Relaxed structures from a DFT study of Al(CH3)3Cl adsorbed on Ni(111)

They can include metastable forms and reference structures, such as a clean host or a free molecule. Learned potentials proposed many of the starting structures, and made any amorphous part.

A slab (AlC3ClH9Ni64, net moment 39.7 μB), relaxed in rev-vdW-DF2 with the first 32 atoms held:
78
Lattice="9.8909 0 0 -4.9455 8.5658 0 0 0 25" pbc="T T F"
Ni 0 0 6
Ni 2.473 0 6
Ni 4.946 0 6
Ni 7.418 0 6
Ni -1.236 2.141 6
Ni 1.236 2.141 6
Ni 3.709 2.141 6
Ni 6.182 2.141 6
Ni -2.473 4.283 6
Ni 0 4.283 6
Ni 2.473 4.283 6
Ni 4.946 4.283 6
Ni -3.709 6.424 6
Ni -1.236 6.424 6
Ni 1.236 6.424 6
Ni 3.709 6.424 6
Ni 0 1.428 8.019
Ni 2.473 1.428 8.019
Ni 4.946 1.428 8.019
Ni 7.418 1.428 8.019
Ni -1.236 3.569 8.019
Ni 1.236 3.569 8.019
Ni 3.709 3.569 8.019
Ni 6.182 3.569 8.019
Ni -2.473 5.71 8.019
Ni 0 5.71 8.019
Ni 2.473 5.71 8.019
Ni 4.946 5.71 8.019
Ni -3.709 7.852 8.019
Ni -1.236 7.852 8.019
Ni 1.236 7.852 8.019
Ni 3.709 7.852 8.019
Ni 1.241 0.711 10.02
Ni 6.184 0.711 10.026
Ni 8.661 0.713 10.029
Ni 0.004 2.867 10.041
Ni 2.48 2.855 10.028
Ni 4.944 2.856 10.041
Ni 7.422 2.855 10.024
Ni -1.22 4.989 10.047
Ni 3.714 4.993 10.029
Ni -2.467 7.133 10.022
Ni 0.002 7.135 10.019
Ni 2.476 7.134 10.02
Ni 4.952 7.135 10.024
Ni 3.713 0.729 10.053
Ni 1.248 4.982 10.062
Ni 6.175 4.986 10.051
Ni 7.423 -0.001 12.029
Ni 1.222 2.106 11.988
Ni 6.209 2.123 12.011
Ni 8.649 2.127 12.018
Ni -2.467 4.28 12.021
Ni 2.468 4.3 12.036
Ni -3.697 6.436 12.026
Ni -1.239 6.436 12.017
Ni 1.237 6.45 12.004
Ni 3.715 6.457 12.007
Ni -2.477 8.546 12.025
Ni -4.942 8.561 12.028
Ni 0.01 8.554 12.025
Ni 3.709 2.091 12.076
Ni -0.014 4.282 12.13
Ni 4.987 4.308 12.072
H 0.409 4.942 13.841
Cl 3.666 3.561 13.915
H 0.392 3.091 14.177
C 0.302 4.11 14.6
H 2.514 6.764 14.727
H -0.683 4.211 15.081
Al 1.943 4.446 15.717
C 2.59 6.302 15.729
H 3.641 6.381 16.049
H 1.994 6.931 16.413
H 2.205 2.081 16.729
C 2.365 3.109 17.09
H 3.408 3.186 17.434
H 1.721 3.244 17.975

A slab (AlC3ClH9Ni64, net moment 38.2 μB), relaxed in rev-vdW-DF2 with the first 32 atoms held:
78
Lattice="9.8909 0 0 -4.9455 8.5658 0 0 0 25" pbc="T T F"
Ni 0 0 6
Ni 2.473 0 6
Ni 4.946 0 6
Ni 7.418 0 6
Ni -1.236 2.141 6
Ni 1.236 2.141 6
Ni 3.709 2.141 6
Ni 6.182 2.141 6
Ni -2.473 4.283 6
Ni 0 4.283 6
Ni 2.473 4.283 6
Ni 4.946 4.283 6
Ni -3.709 6.424 6
Ni -1.236 6.424 6
Ni 1.236 6.424 6
Ni 3.709 6.424 6
Ni 0 1.428 8.019
Ni 2.473 1.428 8.019
Ni 4.946 1.428 8.019
Ni 7.418 1.428 8.019
Ni -1.236 3.569 8.019
Ni 1.236 3.569 8.019
Ni 3.709 3.569 8.019
Ni 6.182 3.569 8.019
Ni -2.473 5.71 8.019
Ni 0 5.71 8.019
Ni 2.473 5.71 8.019
Ni 4.946 5.71 8.019
Ni -3.709 7.852 8.019
Ni -1.236 7.852 8.019
Ni 1.236 7.852 8.019
Ni 3.709 7.852 8.019
Ni 1.22 0.703 10.037
Ni 3.716 0.709 10.02
Ni 6.204 0.707 10.034
Ni 0.001 2.847 10.032
Ni 2.477 2.849 10.014
Ni 4.961 2.846 10.026
Ni 7.435 2.84 10.034
Ni -1.223 4.988 10.024
Ni 3.717 4.996 10.014
Ni 6.189 4.994 10.02
Ni -2.47 7.136 10.015
Ni 0.014 7.131 10.024
Ni 2.48 7.142 10.032
Ni 4.946 7.157 10.037
Ni 8.65 0.716 10.135
Ni 1.234 4.998 10.058
Ni 4.911 0.019 11.999
Ni 1.285 2.133 11.986
Ni 3.728 2.14 12.022
Ni 6.191 2.136 12.028
Ni 2.517 4.257 12.006
Ni 4.956 4.268 12.022
Ni 7.385 4.303 11.999
Ni -3.698 6.413 12.01
Ni -1.253 6.434 11.99
Ni 3.741 6.387 11.986
Ni -2.457 8.562 12.01
Ni 0.022 4.283 12.065
Ni 1.247 6.406 12.065
Ni -1.216 2.215 12.171
Ni 2.419 8.511 12.171
Ni -4.92 8.551 12.167
C -0.674 3.315 13.825
H -0.021 4.268 13.804
H 1.239 6.45 13.804
C 1.738 7.492 13.826
Al 8.179 0.988 14.115
H -1.561 3.671 14.376
H 0.985 8.082 14.376
H -0.048 2.706 14.509
H 2.578 7.255 14.509
Cl -4.722 8.437 14.532
H 6.373 2.034 15.606
C 7.312 1.49 15.8
H 7.072 0.603 16.405
H 7.962 2.139 16.406

A slab (AlC3ClH9Ni64, net moment 39.8 μB), relaxed in rev-vdW-DF2 with the first 32 atoms held:
78
Lattice="9.8909 0 0 -4.9455 8.5658 0 0 0 25" pbc="T T F"
Ni 0 0 6
Ni 2.473 0 6
Ni 4.946 0 6
Ni 7.418 0 6
Ni -1.236 2.141 6
Ni 1.236 2.141 6
Ni 3.709 2.141 6
Ni 6.182 2.141 6
Ni -2.473 4.283 6
Ni 0 4.283 6
Ni 2.473 4.283 6
Ni 4.946 4.283 6
Ni -3.709 6.424 6
Ni -1.236 6.424 6
Ni 1.236 6.424 6
Ni 3.709 6.424 6
Ni 0 1.428 8.019
Ni 2.473 1.428 8.019
Ni 4.946 1.428 8.019
Ni 7.418 1.428 8.019
Ni -1.236 3.569 8.019
Ni 1.236 3.569 8.019
Ni 3.709 3.569 8.019
Ni 6.182 3.569 8.019
Ni -2.473 5.71 8.019
Ni 0 5.71 8.019
Ni 2.473 5.71 8.019
Ni 4.946 5.71 8.019
Ni -3.709 7.852 8.019
Ni -1.236 7.852 8.019
Ni 1.236 7.852 8.019
Ni 3.709 7.852 8.019
Ni 1.243 0.728 10.049
Ni 3.712 0.709 10.022
Ni 6.184 0.71 10.026
Ni 8.661 0.708 10.022
Ni 0.015 2.847 10.038
Ni 4.947 2.852 10.023
Ni 7.424 2.853 10.027
Ni -1.234 4.995 10.018
Ni 1.245 4.996 10.03
Ni 3.712 4.993 10.028
Ni 6.186 4.997 10.024
Ni -2.469 7.141 10.023
Ni 2.476 7.13 10.039
Ni 4.94 7.131 10.043
Ni 2.469 2.864 10.068
Ni 0.02 7.126 10.057
Ni 4.944 0.007 12.026
Ni 7.419 0.021 12.011
Ni 3.737 2.124 12.01
Ni 6.188 2.138 12.028
Ni 8.641 2.134 12.012
Ni -0.037 4.284 11.982
Ni 2.495 4.266 12.046
Ni 4.979 4.267 12.009
Ni 7.417 4.279 12.026
Ni -3.692 6.421 12.026
Ni -1.254 6.425 12.025
Ni -4.943 8.561 12.02
Ni -2.462 8.552 12.022
Ni 1.235 2.119 12.14
Ni 1.202 6.44 12.086
Ni 3.756 6.439 12.05
H 0.565 2.688 13.79
Cl 2.334 5.61 13.95
H 2.366 2.317 14.211
C 1.325 2.393 14.576
H -0.997 4.942 14.724
H 1.013 1.437 15.02
Al 1.216 4.055 15.716
C -0.547 4.922 15.735
H -0.501 5.963 16.093
H -1.257 4.382 16.385
H 3.582 3.965 16.758
C 2.58 4.254 17.114
H 2.64 5.289 17.484
H 2.347 3.612 17.98

A slab (AlC3ClH9Ni64, net moment 39.7 μB), relaxed in rev-vdW-DF2 with the first 32 atoms held:
78
Lattice="9.8909 0 0 -4.9455 8.5658 0 0 0 25" pbc="T T F"
Ni 0 0 6
Ni 2.473 0 6
Ni 4.946 0 6
Ni 7.418 0 6
Ni -1.236 2.141 6
Ni 1.236 2.141 6
Ni 3.709 2.141 6
Ni 6.182 2.141 6
Ni -2.473 4.283 6
Ni 0 4.283 6
Ni 2.473 4.283 6
Ni 4.946 4.283 6
Ni -3.709 6.424 6
Ni -1.236 6.424 6
Ni 1.236 6.424 6
Ni 3.709 6.424 6
Ni 0 1.428 8.019
Ni 2.473 1.428 8.019
Ni 4.946 1.428 8.019
Ni 7.418 1.428 8.019
Ni -1.236 3.569 8.019
Ni 1.236 3.569 8.019
Ni 3.709 3.569 8.019
Ni 6.182 3.569 8.019
Ni -2.473 5.71 8.019
Ni 0 5.71 8.019
Ni 2.473 5.71 8.019
Ni 4.946 5.71 8.019
Ni -3.709 7.852 8.019
Ni -1.236 7.852 8.019
Ni 1.236 7.852 8.019
Ni 3.709 7.852 8.019
Ni 1.24 0.71 10.02
Ni 3.716 0.71 10.024
Ni 6.188 0.708 10.022
Ni 8.656 0.711 10.019
Ni 0.002 2.852 10.026
Ni 2.479 2.854 10.029
Ni 4.95 2.852 10.02
Ni -1.237 4.997 10.041
Ni 1.24 4.997 10.024
Ni 3.713 5.008 10.041
Ni 6.189 4.996 10.028
Ni -2.468 7.135 10.029
Ni 2.489 7.13 10.047
Ni 7.422 2.87 10.053
Ni -0.007 7.127 10.051
Ni 4.957 7.123 10.062
Ni 0.001 0.026 12.004
Ni 2.478 0.033 12.007
Ni 4.957 0.011 12.026
Ni 7.415 0.011 12.017
Ni -1.226 2.129 12.025
Ni 1.241 2.141 12.029
Ni 3.712 2.136 12.028
Ni 6.178 2.121 12.025
Ni 4.931 4.247 11.988
Ni 0.027 4.264 12.011
Ni 2.467 4.268 12.018
Ni -3.714 6.442 12.036
Ni 1.242 6.421 12.021
Ni 7.418 4.232 12.076
Ni -1.195 6.449 12.072
Ni 3.695 6.423 12.129
H 4.11 7.081 13.844
Cl -2.518 5.701 13.915
H 4.093 5.229 14.175
C 4.004 6.247 14.601
H 1.276 0.332 14.737
H 3.02 6.347 15.083
Al 5.645 6.579 15.719
C -3.599 8.434 15.738
H -2.549 8.513 16.063
H 0.746 0.496 16.42
H 5.906 4.208 16.716
C 6.066 5.233 17.084
H -2.781 5.309 17.428
H 5.422 5.363 17.97

A slab (AlC3ClH9Ni64, net moment 39.9 μB), relaxed in rev-vdW-DF2 with the first 32 atoms held:
78
Lattice="9.8909 0 0 -4.9455 8.5658 0 0 0 25" pbc="T T F"
Ni 0 0 6
Ni 2.473 0 6
Ni 4.946 0 6
Ni 7.418 0 6
Ni -1.236 2.141 6
Ni 1.236 2.141 6
Ni 3.709 2.141 6
Ni 6.182 2.141 6
Ni -2.473 4.283 6
Ni 0 4.283 6
Ni 2.473 4.283 6
Ni 4.946 4.283 6
Ni -3.709 6.424 6
Ni -1.236 6.424 6
Ni 1.236 6.424 6
Ni 3.709 6.424 6
Ni 0 1.428 8.019
Ni 2.473 1.428 8.019
Ni 4.946 1.428 8.019
Ni 7.418 1.428 8.019
Ni -1.236 3.569 8.019
Ni 1.236 3.569 8.019
Ni 3.709 3.569 8.019
Ni 6.182 3.569 8.019
Ni -2.473 5.71 8.019
Ni 0 5.71 8.019
Ni 2.473 5.71 8.019
Ni 4.946 5.71 8.019
Ni -3.709 7.852 8.019
Ni -1.236 7.852 8.019
Ni 1.236 7.852 8.019
Ni 3.709 7.852 8.019
Ni 1.242 0.708 10.025
Ni 3.727 0.704 10.046
Ni 6.188 0.707 10.035
Ni 2.476 2.85 10.024
Ni 0.001 2.851 10.02
Ni 4.95 2.852 10.027
Ni 7.424 2.853 10.026
Ni -1.23 5.007 10.042
Ni 1.24 4.998 10.016
Ni 3.712 4.995 10.025
Ni 6.187 4.996 10.026
Ni 2.478 7.145 10.032
Ni 4.954 7.137 10.028
Ni 8.645 0.701 10.054
Ni -2.455 7.128 10.052
Ni -0.005 7.141 10.055
Ni 2.459 0.013 12.012
Ni 1.238 2.14 12.025
Ni -1.217 2.151 12.018
Ni 3.694 2.162 12.018
Ni 6.186 2.18 12.013
Ni 0.014 4.26 12.005
Ni 2.481 4.275 12.024
Ni 4.945 4.287 12.025
Ni 7.416 4.277 12.015
Ni 1.265 6.384 11.984
Ni 3.726 6.412 12.019
Ni 6.171 6.42 12.023
Ni -4.933 8.563 12.027
Ni 4.937 0.034 12.071
Ni -1.252 6.408 12.14
Ni 2.499 8.562 12.102
H -0.402 6.059 13.723
Cl 6.168 0.218 14.056
H -1.649 7.403 14.239
C -1.106 6.481 14.508
H 2.173 5.456 14.704
H -1.786 5.698 14.866
C 1.944 5.823 15.722
Al 0.421 7.067 15.714
H 2.862 6.29 16.113
H 1.74 4.933 16.341
H 4.178 0.481 16.881
C -0.056 8.266 17.193
H 5.776 0.202 17.612
H -0.529 7.702 18.014
